Crystal	Space group	Functional	Remark	E − E(I-4m2 ordering) [meV/atom]
In3P2Sb	C222	r2SCAN	doubtful: it includes the strain energy of another functional's geometry	-0.402